molybdenum disilicide (110)/1L-WSe2 junction / r²SCAN+rVV10 with HSE06 band edges (remark: this method failed a lab check: a barrier's change between two contacts, against spectra) / n-type barrier height: 0.568 eV / p-type barrier height: 1.18 eV
hexagonal cobalt (10-11)/orthorhombic beryllium silicon nitride (010) / r²SCAN+rVV10 with HSE06 band edges (remark: this method failed a lab check: a barrier's change between two metals on one substrate) / n-type barrier height: 3.57 eV / p-type barrier height: 2.94 eV
europium/cadmium sulfide (000-1) contact / r²SCAN with HSE06 band edges (remark: this method failed a lab check: a barrier's change between two contacts on one III–V crystal; this method failed a lab check: a barrier's change between two nitrides or other such compounds on Si or Ge) / n-type barrier height: -0.578 eV / p-type barrier height: 2.74 eV
Sc0.8Zn0.2O1.4/4H-SiC / r²SCAN with hybrid band edges (remark: a learned potential made the glass; this method failed a lab check: barrier for electrons) / conduction band offset (Sc0.8Zn0.2O1.4 relative to 4H-SiC): 0.344 eV
cubic platinum (111)/rhombohedral KLaO2 (0001) / r²SCAN+rVV10 with HSE06 band edges (remark: this method failed a lab check: a barrier's change between two metals on one substrate) / n-type barrier height: 4.45 eV / p-type barrier height: 0.683 eV
Fm-3m TiN(100) on P63mc PbI2(0001) [4H polytype] / r²SCAN+rVV10 with HSE06 band edges (remark: this method failed a lab check: a barrier's change between two metals on one substrate) / n-type barrier height: -0.597 eV / p-type barrier height: 2.80 eV
cubic palladium diantimonide (100)/cubic LuNiSb (110) / r²SCAN+rVV10 with HSE06 band edges (remark: this method failed a lab check: a barrier's change between two metals on one substrate) / n-type barrier height: 0.355 eV / p-type barrier height: -0.0112 eV
Rh2Ge/AlGaSb2 (001) contact / r²SCAN with HSE06 band edges (remark: this method failed a lab check: a barrier's change between two contacts on one III–V crystal; this method failed a lab check: a barrier's change between two nitrides or other such compounds on Si or Ge) / n-type barrier height: 0.622 eV / p-type barrier height: 0.226 eV
Sc3Si5/InGaP2 (001) contact / r²SCAN with HSE06 band edges (remark: this method failed a lab check: a barrier's change between two contacts on one III–V crystal; this method failed a lab check: a barrier's change between two nitrides or other such compounds on Si or Ge) / n-type barrier height: 0.610 eV / p-type barrier height: 1.12 eV
niobium carbide (100)/1L-ZrS2 junction / r²SCAN+rVV10 with HSE06 band edges (remark: this method failed a lab check: a barrier's change between two contacts, against spectra) / n-type barrier height: 0.304 eV / p-type barrier height: 1.68 eV
tungsten (100) (Pm-3n)/triclinic HZO (001) [baddeleyite (001)] / r²SCAN+rVV10 with HSE06 band edges (remark: this method failed a lab check: a barrier's change between two metals on one substrate) / n-type barrier height: 1.49 eV / p-type barrier height: 3.88 eV
cubic aluminum (110)/orthorhombic BiCuS2 (100), lattice match 3 / r²SCAN+rVV10 with HSE06 band edges (remark: this method failed a lab check: a barrier's change between two metals on one substrate) / n-type barrier height: 0.444 eV / p-type barrier height: 0.758 eV
antimony/germanium (111) contact / r²SCAN with HSE06 band edges (remark: this method failed a lab check: a barrier's change between two contacts on one III–V crystal; this method failed a lab check: a barrier's change between two nitrides or other such compounds on Si or Ge) / n-type barrier height: 0.384 eV / p-type barrier height: 0.269 eV
cubic copper (111)/monoclinic yttrium disilicate (110) / r²SCAN+rVV10 with HSE06 band edges (remark: this method failed a lab check: a barrier's change between two metals on one substrate) / n-type barrier height: 2.47 eV / p-type barrier height: 4.14 eV
cubic niobium nitride (100)/trigonal hafnium disulfide (0001) / r²SCAN+rVV10 with HSE06 band edges (remark: this method failed a lab check: a barrier's change between two metals on one substrate) / n-type barrier height: 0.218 eV / p-type barrier height: 1.63 eV
Cmcm ZrGe2(010) on F-43m CdSe(100) / r²SCAN+rVV10 with HSE06 band edges (remark: this method failed a lab check: a barrier's change between two metals on one substrate) / n-type barrier height: 0.561 eV / p-type barrier height: 0.829 eV
nickel monosilicide/germanium (111) contact / r²SCAN with HSE06 band edges / n-type barrier height: 0.578 eV / p-type barrier height: 0.0745 eV
platinum silicide/gallium phosphide (100) contact / r²SCAN with HSE06 band edges (remark: this method failed a lab check: a barrier's change between two contacts on one III–V crystal; this method failed a lab check: a barrier's change between two nitrides or other such compounds on Si or Ge) / n-type barrier height: 1.44 eV / p-type barrier height: 0.796 eV
cubic sodium (100)/cubic uranium trioxide (100) / r²SCAN+rVV10 with HSE06 band edges (remark: this method failed a lab check: a barrier's change between two metals on one substrate) / n-type barrier height: 0.318 eV / p-type barrier height: 2.02 eV
P-6m2 WN(10-10) on I-4 ZnIn2Se4(100) / r²SCAN+rVV10 with HSE06 band edges (remark: this method failed a lab check: a barrier's change between two metals on one substrate) / n-type barrier height: 0.0354 eV / p-type barrier height: 1.78 eV
film of bismuth (0001) on tin dioxide (110) / r²SCAN+rVV10 with HSE06 band edges / n-type barrier height: -0.474 eV
R3m NiS(11-20) on P42/mnm MgF2(100), fit 2 / r²SCAN+rVV10 with HSE06 band edges (remark: this method failed a lab check: a barrier's change between two metals on one substrate) / n-type barrier height: 3.51 eV / p-type barrier height: 6.12 eV
film of tin (100) on niobium pentoxide (111) / r²SCAN+rVV10 with HSE06 band edges / n-type barrier height: 0.622 eV
cubic LuMg (110)/orthorhombic Gd3GaO6 (110) / r²SCAN+rVV10 with HSE06 band edges (remark: this method failed a lab check: a barrier's change between two metals on one substrate; 4f levels left out) / n-type barrier height: 1.04 eV / p-type barrier height: 4.29 eV
cubic silver (100)/cubic germanium telluride (100) / r²SCAN+rVV10 with HSE06 band edges (remark: this method failed a lab check: a barrier's change between two metals on one substrate) / n-type barrier height: 0.289 eV / p-type barrier height: -0.00788 eV
cubic dirhodium phosphide (111)/orthorhombic SrGa2Te4 (110), lattice match 2 / r²SCAN+rVV10 with HSE06 band edges (remark: this method failed a lab check: a barrier's change between two metals on one substrate) / n-type barrier height: 0.137 eV / p-type barrier height: 0.710 eV
erbium arsenide/indium phosphide (110) contact / r²SCAN with HSE06 band edges (remark: this method failed a lab check: a barrier's change between two contacts on one III–V crystal; this method failed a lab check: a barrier's change between two nitrides or other such compounds on Si or Ge; 4f levels left out) / n-type barrier height: 0.419 eV / p-type barrier height: 0.917 eV
cubic silver (111)/monoclinic gadolinium tantalate (010) / r²SCAN+rVV10 with HSE06 band edges (remark: this method failed a lab check: a barrier's change between two metals on one substrate; 4f levels left out) / n-type barrier height: 1.13 eV / p-type barrier height: 4.48 eV
tungsten (100) (Im-3m)/cubic magnesium oxide (100) / r²SCAN+rVV10 with HSE06 band edges (remark: this method failed a lab check: a barrier's change between two metals on one substrate) / n-type barrier height: 2.37 eV / p-type barrier height: 4.32 eV
Pmmn RuB2(001) on R3c LiNbO3(11-20) / r²SCAN+rVV10 with HSE06 band edges (remark: this method failed a lab check: a barrier's change between two metals on one substrate) / n-type barrier height: 1.11 eV / p-type barrier height: 3.92 eV
Au(111) on MgAl2O4(001) (spinel structure) / r²SCAN+rVV10 with HSE06 band edges / n-type barrier height: 3.93 eV
ErSb on ZnS(001) / r²SCAN with HSE06 band edges (remark: this method failed a lab check: a barrier's change between two contacts on one III–V crystal; this method failed a lab check: a barrier's change between two nitrides or other such compounds on Si or Ge; 4f levels left out) / n-type barrier height: 0.954 eV / p-type barrier height: 2.40 eV